Calculated properties

At the r2SCAN meta-GGA level, Zr8C2N3 (C2/m) shows a ρ of 6.64 g/cm^3, an E_compound − E_competing phases of 97 meV/atom, a cohesive energy of the solid of 6.99 eV per atom and a DOS at the Fermi level of 0.48 per eV per atom.
At the r²SCANh level, Be15CdSi16As32 (I-4) shows a ρ of 4.20 g/cm^3 and an E_compound − E_competing phases of 10 meV/atom.
According to HSEsol, BiIn15Te8Se16 (P1) (no spin) has a ρ of 5.09 g/cm^3.
According to r2SCAN meta-GGA, Pd4GaGe3 (Pm) has a ρ of 9.27 g/cm^3, an E_compound − E_competing phases of -1 meV/atom, a cohesive energy of the solid of 4.34 eV per atom and a DOS at the Fermi level of 0.23 per eV per atom.
According to r²SCAN+rVV10, Bi2InTe4 (R-3m) has a ρ of 7.43 g/cm^3, an E_compound − E_competing phases of 35 meV/atom, a cohesive energy of the solid of 2.82 eV per atom and a DOS at the Fermi level of 0.51 per eV per atom.
At the r2SCAN meta-GGA level, Cu3InO6 (R-3m) shows a ρ of 4.46 g/cm^3, an E_compound − E_competing phases of 228 meV/atom and a cohesive energy of the solid of 3.82 eV per atom.
At the r²SCAN+U level, CaCoSi2O6 (C2/c) shows a ρ of 3.75 g/cm^3 and an E_compound − E_competing phases of -9 meV/atom.
According to r2SCAN meta-GGA, HfBeB (P6_3/mmc) has a ρ of 9.78 g/cm^3, an E_compound − E_competing phases of 15 meV/atom, a cohesive energy of the solid of 6.10 eV per atom and a DOS at the Fermi level of 0.32 per eV per atom.